DFT results

At the r²SCAN+rVV10 with HSE06 band edges level, the cubic cobalt(111)/hexagonal SrAgP(0001) interface (remark: this method failed a lab check: a barrier's change between two metals on one substrate) shows an n-type Schottky barrier height of 0.85 eV and a p-type Schottky barrier height of 0.09 eV.

According to r²SCAN with HSE06 band edges, an erbium/silicon(111) Schottky contact (remark: 4f levels left out) has an n-type Schottky barrier height of 0.10 eV and a p-type Schottky barrier height of 1.02 eV. Measurements on Er on Si find a Schottky barrier for electrons of 0.39 eV (n-type Si, contact is silicide formed by reaction of the metal) and a Schottky barrier for holes of 0.68 eV (p-type Si).

According to r²SCAN with HSE06 band edges, HfAl3 on Ge(110) (remark: this method failed its lab check) has an n-type Schottky barrier height of 0.43 eV and a p-type Schottky barrier height of 0.22 eV.

At the r²SCAN with HSE06 band edges level, an AuGa/gallium antimonide (100) Schottky contact (remark: this method failed its lab check) shows an n-type Schottky barrier height of 0.43 eV and a p-type Schottky barrier height of 0.11 eV.